Within PET-MAD-S 1.6 (machine-learned potential), Mo2Ba4S5O3 in C2/m, monoclinic (remark: doubtful: the cell and its end members may not have kept one structure) is found to have an energy relative to the composition-weighted average of Ba2MoO4 and Ba2MoS4 in their I4/mmm forms of 17.98 meV atom⁻¹.